At the LAK level, Al2 Mo1 Ta3 W2 in I4mm (remark: doubtful: it includes the strain energy of another functional's geometry) shows an energy of mixing ΔE_mix (reference states: Ta2WAl and Mo2WAl, both in space group P4/mmm) of 15.91 meV per atom.